First-principles data

Compound  Space group  Case  Method  Remark  Result  measured
hexagonal B4 Ca1 Nb1  P6/mmm  temperature: 1600  PET-MAD, by classical dynamics  -  mean CLTE, 300 K to 1600 K (MD, universal potential) 10.8 10⁻⁶/K  -
orthorhombic Al1 Ga1 O4 Zn1  Imma  -  r²SCAN  -  energy of the self-trapped hole level above the valence band maximum 1.28 eV; E<sub>ST</sub>(h⁺) 0.312 eV  -
cubic Ca1 Rh4 Th1  F-43m  -  r²SCAN  -  surface energy for the energetically favored orientation and termination 1.21 J m⁻²; Φ (lowest-energy face, lowest-energy termination) 2.52 eV  -
Cd2TeO5  P21/c  -  r²SCAN  the crystal is unstable  O<sub>2</sub> release energy 1.26 eV per molecule  -
Sc5SiSe5  C2/m  (20-1) surface  r²SCAN  -  surface energy γ 0.62 J m⁻²  -
ZrTi7N8  Fm-3m  -  r²SCAN  -  bulk elastic modulus 290 GPa  -
orthorhombic Au2 Pd3 Sc1  Cmmm  -  r²SCAN  -  bulk elastic modulus 159 GPa  -
orthorhombic Si2 Te1  Pmmn  -  r²SCAN+rVV10  -  shear modulus 30 GPa; elastic modulus 72 GPa  -
(2 1 0) tetragonal Ge1 Ta3 surface  P4<sub>2</sub>/n  -  r²SCAN+rVV10  -  surface energy γ 2.83 J m⁻²  -
tetragonal O2 Si1  I-42d  O self-interstitial  r²SCAN  -  interstitial oxygen binding energy -1.88 eV; lattice volume expansion due to a single oxygen interstitial 32.2 Å3; total magnetic moment of the cell with one extra O atom relative to the pristine cell 0.00 Bohr magnetons  -
anatase TiO<sub>2</sub>  I4<sub>1</sub>/amd  -  r²SCAN+U+rVV10  -  formation energy -3.30 eV/atom  formation enthalpy = -3.246 eV/atom (anatase, 298 K)
rhombohedral Ag1 Rh1 S2  R3m  -  DD-r²SCANH with spin-orbit coupling  -  calculated bandgap 1.25 eV  -
orthorhombic Ge7 Mn2 Th3  Cmmm  -  r²SCAN  -  calculated bandgap 0.00 eV  -
cubic BaSnO<sub>3</sub>  Pm-3m  -  HSE  -  calculated bandgap 2.49 eV  band gap = 3.1 eV (perovskite)
(10-11) hexagonal Co6 P4 Y1 surface  P-6m2  -  r²SCAN  -  surface energy γ 1.79 J m⁻²  -
(1 1 0) half-Heusler HfNiPb surface  -  no spin  r²SCAN  -  surface energy γ 1.82 J m⁻²  -
polarite (Pd<sub>2</sub>PbBi)  -  -  r²SCAN  -  net magnetic moment μ 0.00 μ_B/atom  -
monoclinic Ag2 Ba3 S4  C2/m  -  HSE  -  calculated bandgap 2.64 eV  -
In2GeTe  I-42d  start: HSE06  GW (G₀W₀@HSE06)  -  calculated bandgap 0.46 eV  -
monoclinic Ca1 Mg1 O6 Sr1 W1  Pc  -  r²SCAN  -  formation energy -3.00 eV/atom  -
LiZr5Te10  P-1  (01-1) surface, another cut  r²SCAN+rVV10  -  surface energy γ 0.24 J m⁻²  -
monoclinic Cu2 Mg1 S2 Se2 Si1  C2  -  HSE  -  calculated bandgap 2.49 eV  -
Ba15CdHf4Ti12O48  Cm  -  HSE  -  formation energy -3.22 eV/atom  -
monoclinic Bi1 O4 Sc1  P2/c  -  HSEsol  -  average volume per atom 12.2 Å^3/atom  -
tetragonal Ca1 H1 N1  I4mm  -  HSE  -  calculated bandgap 3.48 eV  -
cubic Co1 Fe2 Sn1  F-43m  dilute Cd impurity  r²SCAN  -  Cd solution enthalpy 0.82 eV; Cd dissolution enthalpy under solute-saturated conditions 0.82 eV; ΔV per Cd atom 0.8 Å3  -
orthorhombic Bi3 Hf4 Te1  Pmmn  -  r²SCAN+rVV10  -  bulk elastic modulus 49 GPa  -
Hf2Ti2N3  C2/m  (31-1) surface  r²SCAN  -  r²SCAN adsorption energy of Cl -2.781 eV  -
AgZnInTe3  C222  -  the study of doping limits (r²SCAN+rVV10, against HSE06's band edges)  -  p-type pinning level E<sub>pin</sub> − E<sub>VBM</sub> 0.18 eV; n-type doping limit (E<sub>CBM</sub> − E<sub>F</sub>) 0.27 eV  -
Sr2PdAl2  Immm  (100) surface  r²SCAN  -  work function 1.85 eV  -
orthorhombic O5 Sr1 Ti2  Cmcm  Sr vacancy  the study of a defect in HSE06 (with r²SCAN's lattice and size correction)  -  depth of the defect donor level from the conduction band edge (HSE06 hybrid functional) 2.58 eV; HSE06 defect acceptor level above the VBM 1.55 eV; HSE06-calculated depth ΔE of the deepest defect level from the closer of E<sub>c</sub> and E<sub>v</sub> 1.55 eV  -
tetragonal ordered ZnTe<sub>0.25</sub>Se<sub>0.75</sub>  I-42m  -  r²SCAN  -  ρ 5.39 g/cm3; energy above the convex hull of competing phases 15 meV per atom; E<sub>coh</sub> 2.73 eV/atom  -